DFT results

At the r2SCAN level, B-type Ho2O3 shows a clamped-ion dielectric permittivity ε(∞) of 4.05, a lowest optical phonon frequency ω_opt(Γ) of 70 cm⁻¹, a maximum zone-center phonon frequency with LO-TO splitting of 638 cm⁻¹ and a mean polar phonon frequency of 138 cm⁻¹. In the lab, Ho2O3 (Ia-3) shows an electronic permittivity of 3.56 (optical region, evaporated thin film).
According to r2SCAN, BaPtSe6 (space group R-3) has a clamped-ion dielectric permittivity ε(∞) of 11.46.